r2SCAN-D4//ωB97X-D3(BJ) predicts that the gas-phase electron-impact dissociative ionization MnOF₂ + e⁻ → O⁺ + MnF₂ + 2e⁻ (remark: not checked against measurements; the double hybrid and the other functionals disagree) has a thermochemical threshold at 0 K of 17.21 eV. PBE0-D3(BJ)//ωB97X-D3(BJ) gives the gas-phase dissociative ionization e⁻ + IrCp(CO)(py) → IrCp(CO)⁺ + pyridine + 2 e⁻ (py: pyridine) (remark: not checked against measurements) a thermochemical threshold at 0 K of 8.79 eV.